{"formula": "Zr3O (11-20) surface", "sg": "No. 180", "xc": "PBEsol", "specific surface energy [J/m2]": 1.80}
{"formula": "Y2Zr2O7", "sg": "Cm", "case": "(100) surface", "xc": "r2SCAN", "specific surface energy [J/m2]": 0.84}